Computed values

trigonal ZnHgBaF6 (#149) / r2SCAN / electron mass (in the ab plane): 0.67 m_e / electron mass (along c): 0.82 m_e
Li3ZrCl7 (Cm) / r2SCAN+rVV10 / electron mass (at 5° from [10−1]): 5.7 m_e / electron mass (at 31° from the normal to the ab plane): 6.5 m_e / electron mass (along b): 8.3 m_e
C3H7N3O4S (P21/c) / r2SCAN+rVV10 / electron mass (at 8° from a): 2.4 m_e / electron mass (at 8° from the normal to the ab plane): 5.2 m_e / electron mass (along b): 7.1 m_e
rhombohedral RhAg2LiBr6 (#146) / r2SCAN+rVV10 / electron mass (in the ab plane): 3.1 m_e / electron mass (along c): 4.0 m_e
monoclinic Y3LaS6 (#11) / r2SCAN / electron mass (along b): 0.46 m_e / electron mass (at 14° from the normal to the ab plane): 0.90 m_e / electron mass (at 14° from a): 1.5 m_e
triclinic C7H11O15S2Sc3 (#2) / r2SCAN+rVV10 / electron mass (at 4° from the normal to the bc plane): 6.9 m_e / electron mass (at 12° from c): 45 m_e
C3H6IN3S2 (C2/c) / r2SCAN+rVV10 / electron mass (at 4° from c): 3.0 m_e / electron mass (along b): 3.3 m_e / electron mass (at 4° from the normal to the bc plane): 45 m_e
hexagonal BiB3F12 (#176) / r2SCAN / electron mass (in the ab plane): 5.5 m_e / electron mass (along c): 1.2 m_e
monoclinic SrEuCN2Br2 (#8) / r2SCAN / electron mass (along b): 0.38 m_e / electron mass (at 16° from [101]): 0.51 m_e / electron mass (along [10−1]): 0.76 m_e
tetragonal CuFrBr3 (#139) / r2SCAN+rVV10 / electron mass (in the ab plane): 0.20 m_e
orthorhombic SrTe2 (#62) / r2SCAN+rVV10 / electron mass (along b): 0.25 m_e / electron mass (along a): 0.48 m_e / electron mass (along c): 2.2 m_e
Li2CdSiO4 (Pnma) / r2SCAN / electron mass (along b): 0.38 m_e / electron mass (along c): 0.47 m_e / electron mass (along a): 0.51 m_e
hexagonal SrSe (#194) / r2SCAN+rVV10 / electron mass (in the ab plane): 0.41 m_e / electron mass (along c): 0.60 m_e
monoclinic Ta2Ca2O7 (#4) / r2SCAN / electron mass (along a): 0.71 m_e / electron mass (along b): 2.1 m_e / electron mass (normal to the ab plane): 13 m_e
monoclinic Mg4SiS6 (#9) / r2SCAN / electron mass (normal to the ab plane): 0.39 m_e / electron mass (along a): 0.40 m_e / electron mass (along b): 0.45 m_e
triclinic PdPbLi2Cl8 (#2) / r2SCAN+rVV10 / electron mass (at 7° from c): 0.48 m_e / electron mass (at 26° from a): 2.0 m_e / electron mass (at 22° from [1−10]): 4.9 m_e
monoclinic Mn2Cs3O4 (#14) / r2SCAN+U / electron mass (along b): 42 m_e
orthorhombic LaAsS (#62) / r2SCAN / electron mass (along a): 0.11 m_e / electron mass (along b): 0.61 m_e / electron mass (along c): 5.3 m_e
triclinic Co2NiBaF8 (#2) / r2SCAN+U / electron mass (at 8° from b): 2.2 m_e / electron mass (at 9° from the normal to the bc plane): 3.6 m_e / electron mass (at 7° from c): 7.1 m_e
triclinic C18H20Au2N8 (#2) / r2SCAN+rVV10 / electron mass (at 8° from the normal to the bc plane): 2.0 m_e / electron mass (at 6° from b): 4.7 m_e
triclinic Mn5SO12H8 (#2) / r2SCAN+U / electron mass (at 16° from [101]): 0.50 m_e / electron mass (across that direction): 0.47 m_e
Cs4PdGe2O7 (P-1) / r2SCAN / electron mass (at 7° from [011]): 1.6 m_e / electron mass (at 8° from the normal to the bc plane): 6.4 m_e / electron mass (at 4° from [01−1]): 19 m_e
trigonal PtLiNaF6 (#163) / r2SCAN / electron mass (in the ab plane): 23 m_e / electron mass (along c): 5.6 m_e
tetragonal BiAlPd2Hf2 (#122) / r2SCAN / electron mass (in the ab plane): 0.42 m_e / electron mass (along c): 1.2 m_e